Simulation summary

| crystal | space group | functional | isochoric specific heat at 298 K [J/(g K)] |
|---|---|---|---|
| Zr3GeO8 | I-42m | DFT (r2SCAN) | 0.463 |
| silver zinc aluminum selenide AgZn₂AlSe₄ | No. 121 | DFT (r2SCAN) | 0.322 |
| barium manganese tin fluoride BaMnSnF₆ | No. 143 | r2SCAN+U | 0.481 |
| S5 Se1 Sr6 | No. 12 | r2SCAN+rVV10 | 0.371 |